Computed values

Formula  Space group  System  Functional  Interatomic distance of the most elongated In-As neighbor pair at 25% strain in tension [Å]  Interatomic distance of the most elongated In-As neighbor pair at 26.2% strain in tension [Å]  Interatomic distance of the most elongated In-As neighbor pair at 27.5% strain in tension [Å]
InAs (indium(III) arsenide)  F4̄3m  in tension along [210], other stresses relaxed  r2SCAN  2.884  2.893  2.891